Q: What does r²SCAN give for NbMoCo in No. 70?
A: The imaginary part of the interband dielectric function at 0.5 eV is 120, the imaginary part of the interband dielectric function at 0.75 eV is 74, the imaginary part of the interband dielectric function at 1 eV is 63, the imaginary part of the interband dielectric function at 1.25 eV is 49, the imaginary part of the interband dielectric function at 1.5 eV is 40 and the imaginary part of the interband dielectric function at 2 eV is 34.

Task: estimate the r²SCAN result for Sr2RhPtZn6 in Fm-3m.
Answer: imaginary part of the interband dielectric function at 3 eV 12 and imaginary part of the interband dielectric function at 5 eV 6.4